Within transition-state theory on RPBE with PBEsol's prefactor, Au/Ru(0001) (single adatom, B step, triangular microfacet) (remark: the same calculation in r2SCAN+rVV10 missed its lab check on barriers; only a scale, as the barrier is under 3 kT) is found to have a terrace site-to-site jump frequency per path at 250 °C of 1.3e+11 s⁻¹ and a terrace site-to-site jump frequency per path at 400 °C of 2e+11 s⁻¹.
orthorhombic antipolar ZrO₂ (space group No. 61, Pbca) containing germanium on 3.12% and titanium on 3.12% of its cation sites (fully relaxed, single Zr₃₀GeTiO₆₄ SQS) was studied in r2SCAN meta-GGA (remark: not checked against measurements), where its shortest cell edge in the pseudocubic setting equals 5.031 angstrom, its intermediate-length cell edge in the pseudocubic setting equals 5.082 angstrom and its max(a_pc, b_pc, c_pc) equals 5.244 angstrom.
a shorted capacitor of wurtzite Al0.67Sc0.33N (0001) between Ti-ended TiN(111) electrodes (8 cation planes thick, ordered alloy with zigzag chains of the rarer cation, rock-salt TiN strained to fit the film, abrupt single-domain model, with W in place of the metal of the electrode's first plane at its top interface, polarized toward the top interface) was studied in PBEsol on r²SCAN+rVV10 geometries (remark: not checked against measurements; the electrode is strained by up to 5.6%; an electrode reconstructed), where its top-interface electron barrier change from the unmodified interface equals -0.32 eV.
Within transition-state theory on HSE06-D3(BJ) on r²SCAN+rVV10 geometries, one Br atom on free-standing graphene bearing a 21.8° tilt boundary built from pentagons and heptagons (remark: not checked against measurements; bonds of the sheet break open; a lower site may be missing; the atom probably desorbs more easily than it passes; rough, by a factor of ten or more; no tunnelling) is found to have a log10 of the jump frequency in s⁻¹ from the landing site over the through-membrane barrier at 25 °C of -175.8 and a log10 of the jump frequency in s⁻¹ from the landing site over the through-membrane barrier at 400 °C of -71.9.